DFT results

We ran PBE0-D3(BJ)/SMD//B3LYP-D4 with 12 explicit outer waters on ligand exchange between [MoO<sub>3</sub>(C<sub>2</sub>H<sub>3</sub>O<sub>2</sub>)(H<sub>2</sub>O)]⁻ and C<sub>2</sub>H<sub>4</sub>O<sub>2</sub> yielding [MoO<sub>3</sub>(C<sub>2</sub>H<sub>3</sub>O<sub>2</sub>)(C<sub>2</sub>H<sub>4</sub>O<sub>2</sub>)]⁻ and H<sub>2</sub>O in aqueous solution (ligand, in any protonation state: acetate) (remark: not checked against measurements, and ωB97M-V/SMD's mean absolute error on binding constants is 1.8 log units) and found that its log K value for the reaction at 25 °C is -0.4.
When the aqueous equilibrium [Ti(OH)4(H2O)2] + C7H6O2 ⇌ [Ti(C7H5O2)(OH)3(H2O)2] + H2O (ligand, in any protonation state: benzoate) is calculated with r2SCAN-D4/SMD//B3LYP-D4 with 12 explicit outer waters (remark: not checked against measurements, and ωB97M-V/SMD's mean absolute error on binding constants is 1.8 log units), the log K value for the reaction at 25 °C is 6.9.
When the aqueous-phase ligand exchange between [ReO<sub>3</sub>(OH)(H<sub>2</sub>O)] and H<sub>2</sub>O<sub>2</sub> yielding [ReO<sub>2</sub>(O<sub>2</sub>)(OH)(H<sub>2</sub>O)] + H<sub>2</sub>O (ligand, in any protonation state: peroxide) is calculated with r2SCAN-D4/SMD//B3LYP-D4 with 12 explicit outer waters (remark: not checked against measurements, and ωB97M-V/SMD's mean absolute error on binding constants is 1.8 log units; a species may have a lower form; a species often fell apart among outer waters), the log K value for the reaction at 25 °C is -0.6.
We ran ωB97M-V/C-PCM//B3LYP-D4 with no outer waters on the aqueous-phase ligand exchange between [MoF<sub>3</sub>(OH)(H<sub>2</sub>O)<sub>2</sub>] and HF yielding [MoF<sub>4</sub>(H<sub>2</sub>O)<sub>2</sub>] + H<sub>2</sub>O (remark: not checked against measurements, and ωB97M-V/SMD's mean absolute error on binding constants is 8.1 log units; a structure keeps a stray imaginary mode) and found that its log K value for the reaction at 25 °C is 2.9.